Calculated properties

Compound & Symmetry & Method & Linear dichroism at the P 1s absorption edge [Mb] & Energy of the first P K-edge peak below the conduction band minimum (BSE) [eV] \\
\hline
PF$_3$ & #198 & BSE on r2SCAN & 0.00 & 7.1 \\